crystal & symmetry & system & method & calculated smallest direct gap [eV] \\
\hline
CsIF6 & R-3 & (11-20) surface, 8.1 Å film & HISS & 6.328 \\
TlTaSe3 & Pnma & (010) surface, 5.4 Å film & HSE12 & 2.003 \\
SrH4N2 & I41/amd & (110) surface, 5.8 Å film & HSE06 & 3.564 \\
SrScIn(100) slab & P4/nmm, no. 129 & slab thickness = 12.3 Å & HSE06 & 0.391 \\